Calculated properties

## amorphous Si3N4 with 4.3 NH2 and 4.3 NH per 100 Å² of surface, reaction [C2H3O2]* + Mo(NtBu)2(NMe2)2 → NMe2* + [C2H3O2]Mo(NtBu)2(NMe2) (Mo(NtBu)2(NMe2)2 = bis(tert-butylimido)bis(dimethylamido)molybdenum) at a full inhibitor layer of acetic acid (bound by AcOH + NH2* → C2H3O2* + NH3; 4.3 per nm²), 1.16 nm² cell
r2SCAN+rVV10 results
remark: not checked against measurements; its edge-sharing tetrahedra may be unusually reactive; one patch of a glass that a learned potential made; other bonds change too; the slab has a lower form
adsorbed-product state energy with respect to the isolated reactants: 0.40 eV
reaction energy from the separated reactants to the separated products: 1.24 eV

## amorphous InGaZnO4 of low density (5.53 g/cm³), O atom (bonded to 1 In, 1 Ga and 1 Zn; to 1 In, 1 Ga and 2 Zn without the defect; 1.81 Å from the defect) at interstitial H (charge -1; as a hydroxyl; nearest metals Zn at 2.3 Å, In at 2.6 Å, Zn at 2.9 Å, In at 2.9 Å and Ga at 2.9 Å)
HSE06 on r2SCAN geometries results
remark: such values missed their lab check; a learned potential made the glass; metals trap two of the electrons, and in HSE06 such forms are almost never as stable as charge +1
C_Q (e²qQ/h) of ¹⁷O: -4.01 MHz

## CH3C(O)CHC(CH2)O/Ru(0001)
rev-vdW-DF2 results
remark: this method missed its lab check
ΔE_f (vs. CH4(g), H2O(g), H2(g)): 3.63 eV

## gas-phase reaction [GaCl2(NH2)]2 → 2 GaCl2(NH2)
CCSD(T)//PBE0-D3(BJ) results
remark: not checked against measurements
dissociation enthalpy ΔH at 298 K: 233.2 kJ mol⁻¹

## Al(NMe2)3 adsorbed on bare α-Al2O3(0001), coverage 0.73 per nm², intact
r2SCAN+rVV10 results
remark: partly dissociated, with a bond stretched by over 18%
net Bader charge of the adsorbate: 0.06 e
adsorption-induced change in vacuum level, ΔE_vac: -0.62 eV

## HF on a clean germanium (100) surface, p(2×2) reconstruction with asymmetric (buckled) dimers, coverage 0.78 per nm², intact
RPA@PBEsol//r2SCAN+rVV10 results
remark: not checked against measurements
E_ads (negative for stable adsorption): -0.14 eV

## SiCl3F_ads → SiCl3_ads + F_ads on silicon-terminated TaSi2(10-12)
harmonic transition-state theory on RPBE//rev-vdW-DF2 results
remark: the saddle is mainly another motion than the bond's breaking
log10 of the reverse reaction rate per site in s⁻¹ at unit coverages and 300 °C: 2.6
common logarithm of the reaction probability per molecule striking the surface from the gas at 300 °C: -14.1

## (101) surface of α-cristobalite SiO2 with 4.9 NH2 groups per nm², band of the symmetric N-H stretch of weakly hydrogen-bonded NH2 bonded to Si (the lower in wavenumber of 2 such; one mode per cell) at the reacting site before the step N-H* + Hf(NEtMe)4 → N-Hf(NEtMe)3* + HNEtMe, 1.6 nm² cell
rev-vdW-DF2 results
remark: one of several forms of this termination
mean internuclear distance r of the bonds taking part in the stretch: 1.028 Å